DFT results

[r2SCAN meta-GGA] amorphous phase of InGaZnO4 (270 K/ps quench), H atom (neighbours Ga at 1.59 Å (which has 3 O), In at 2.36 Å (4 O); nearest O at 2.55 and 2.58 Å) at an O vacancy holding one H (charge +1; as H on metal; the missing O was bonded to 2 In, 1 Ga and 1 Zn; nearest metals Ga at 1.8 Å, Zn at 2.2 Å, In at 2.6 Å, In at 2.8 Å and Ga at 3.3 Å) (remark: such values missed their lab check, which had only other elements; a learned potential made the glass): C_Q(²H) = 0.066 MHz, EFG tensor asymmetry = 0.14